formula, symmetry, case, functional, remark, result
amorphous Ta2O5 surface at a coverage of 4.7 OH per nm², -, "Al atom (in C4H10AlO; bonded to O and C, and to 2 O of the surface) of the adsorbed product of the step O-H* + AlMe2(OiPr) → O-AlMe(OiPr)* + CH4, coverage 0.79 per nm²", r2SCAN on r2SCAN+rVV10 geometries, "one small patch, and a learned potential made the glass; the surface is metastable, as it has a lower form; the product may have lower forms", "Q_Bader of Al (ground state) 2.41 e; QTAIM charge of Al in the presence of the core hole, including the hole's charge 2.74 e; ΔN_Bader of the adsorbate (core-hole state minus ground state, overestimates charge transfer) 0.26"
a 5-atom Re cluster on Rh(111), -, "lowest form found, unreacted with the surface", r2SCAN+rVV10, this method missed its lab check; the slab's magnetism may be an artefact, "Eb = [n E_adatom/slab − E_cluster/slab − (n − 1) E_slab]/n 1.18 eV; detachment energy of one atom to an isolated adatom 1.71 eV; ΔE per atom relative to bulk metal 1.58 eV; cluster binding energy per atom with respect to atoms in vacuum (> 0 if bound) 6.38 eV; E_3 + E_2 − EN (adsorbed clusters, N the total number of atoms) 2.31 eV"
the reaction MoH2Cp2* + O* → MoH2(Cp)* + cyclo[CH(O)CHCHCHCH]* on Mo(110), -, -, harmonic transition-state theory on RPBE//rev-vdW-DF2, "an adsorbate's ring lies on the surface, and has nearly left its metal", "log10 of the forward rate constant in s⁻¹ at 200 °C, per site at unit coverages -13.8; log10 of the forward rate constant in s⁻¹ at 300 °C, per site at unit coverages -9.1; log10 of the forward rate constant in s⁻¹ at 400 °C, per site at unit coverages -5.8"
amorphous indium gallium oxide with an atomic In:Ga ratio of 1:1, -, "O atom (bonded to 2 In and 2 Ga; 3.53 Å from the defect) at two interstitial H from a split H2 (charge 0; as one H on metal and a hydroxyl; the metals nearest to either H are In at 1.8 Å, Ga at 2.3 Å, In at 2.7 Å, In at 2.7 Å and In at 2.8 Å)", LAK on r2SCAN geometries, such values missed their lab check; a learned potential made the glass, ¹⁷O NMR quadrupolar coupling parameter C_Q 2.77 MHz
single Ti adatom at a square-microfacet (A-type) step on the Re(0001) surface, -, -, transition-state theory on PBEsol with r2SCAN+rVV10's prefactor, "the same calculation in r2SCAN+rVV10 missed its lab check on barriers; the prefactor is assumed, and may be tenfold off", push-out rate per path for descending the step at 25 °C 0.0040 s⁻¹; push-out rate per path for descending the step at 100 °C 3.7 s⁻¹; push-out rate per path for descending the step at 250 °C 8800 s⁻¹; push-out rate per path for descending the step at 400 °C 650000 s⁻¹
polar orthorhombic (Pca21) Hf0.5Zr0.5O2 with Sn on 6.25% of the cation sites, -, "(111) film at +2% biaxial strain, one quasi-random Hf15Zr15Sn2O64 cell", LDA, not checked against measurements, unit-cell dimension a 5.254 angstrom; lattice parameter b 5.033 angstrom; unit-cell parameter c 5.046 angstrom
HfZrO4, Pc, "defect pair of Al replacing Hf and Ti replacing Hf, polar orthorhombic phase, Hf and Zr in alternate (001) planes, charge -2, spin 1/2, about C1 symmetry, nucleus: Hf with 7 O at 2.01 to 2.32 Å, 3.77 Å from the atom with the most spin", r2SCAN on HSE06 geometries, hardly checked against measurements for such a metal; the isotropic part lacks core polarization, ¹⁷⁷Hf isotropic hyperfine parameter a_iso 1.53 MHz; dipolar ¹⁷⁷Hf hyperfine coupling constant T (A∥ = a_iso + 2T) 0.23 MHz
"a-Si3N4 (4.3 F nm⁻², 4.3 NH nm⁻²)", -, "etch step (*N)3SiF + CF4(g) → (*N)2SiF2 + *N(CF3) (CF4 breaking the Si-N back bond), at the Si that starts bonded to F at 1.58, N at 1.73, N at 1.77 and N at 1.80 Å, whose 1.73 Å bond breaks, 1.16 nm² cell", transition-state theory on RPBE//r2SCAN+rVV10, "r2SCAN+rVV10 missed its lab check on barriers; a lower path may exist; a structure isn't fully relaxed; its edge-sharing tetrahedra may be unusually reactive; one patch of a glass that a learned potential made; one site of one small amorphous model; the surface is metastable, as it has a lower form", log₁₀ of the barrier-crossing rate (s⁻¹ per free site) from the gas phase at 25 °C and 1 Torr -66.4; log₁₀ of the barrier-crossing rate (s⁻¹ per free site) from the gas phase at 250 °C and 1 Torr -36.9; log₁₀ of the barrier-crossing rate (s⁻¹ per free site) from the gas phase at 600 °C and 1 Torr -21.0